Calculated properties

Task: estimate the r2SCAN+rVV10 result for the reaction O-H* + GaCl3 → O-GaCl2* + HCl on a-HfO₂ (6.7 OH/nm²) (lateral cell area: 1.19 nm²) (remark: this method missed its lab check on barriers; a lower path may exist; one patch of a glass that a learned potential made; the products lie above the transition state; the saddle covers only an earlier part of the step).
Answer: apparent barrier (transition state vs. separated reactants) -1.22 eV